TiMnPd₆ (space group No. 123) by DFT-LDA => bulk modulus B 214 GPa
Hf₈NiAg₃ (space group No. 123) by PET-OMat-S (machine-learned potential) => bulk modulus B 114 GPa
Ni₂InCuSn₄ (space group No. 164), same cell size and shape as Ni₂PdCuSn₄ by SevenNet-l3i5 (machine-learned potential) => bulk modulus B 118 GPa
TaCoNi (space group No. 63) by r²SCAN => bulk modulus B 250 GPa
CdAlSbTe (space group No. 160) by GGA-PBEsol => bulk modulus B 47 GPa
CaCu₂Ga (space group No. 166), same cell size and shape as CaCu₂Al by GGA-PBEsol => bulk modulus B 58 GPa
HfNAt (space group No. 59) by vdW-DF2 => bulk modulus B 36 GPa
Co3Cu2In (space group C2/m) by SevenNet-0 (machine-learned potential) => bulk modulus B 148 GPa
Hg₂Mn₆S₇Se (space group No. 156) by MACE-MPA-0 (machine-learned potential) (remark: not the ground state) => bulk modulus B 41 GPa
CsScSSe (space group No. 160) by HSE => bulk modulus B 45 GPa
kesterite-type Cu₂ZnSiS₄ by HSE => bulk modulus B 79 GPa
SrRu₂O₆ (space group No. 193) by MACE-MPA-0 (machine-learned potential) => bulk modulus B 79 GPa
PbIn₂O₄ (space group No. 227), same cell size and shape as CaIn₂O₄ by r²SCAN => bulk modulus B 173 GPa
IrNi₃Cu₂ (space group No. 164) by r²SCAN => bulk modulus B 211 GPa
CoPtPdNi (space group No. 10) by EAM (force field) => bulk modulus B 209 GPa
Sc4AuNi2Zn (space group R-3m) by GGA-PBEsol => bulk modulus B 108 GPa